Crystal, Space group, Case, Method, Result
barium bismuth nitride (Ba₆Bi₃N₂), I4/mmm, [110] axis strained uniaxially by +2%, r2SCAN+SOC, density of states within about 0.4 eV of the Fermi energy 1.035 states/eV per atom
VSb₃S₈, R3̄m, keeping the VSb₃Se₈ lattice, PBEsol+SOC, density of states within about 0.4 eV of the Fermi energy 0.380 states/eV per atom; maximum site-projected spin moment 1.170 μ_B; highest atom-resolved orbital moment m_L in absolute value 0.017 μ_B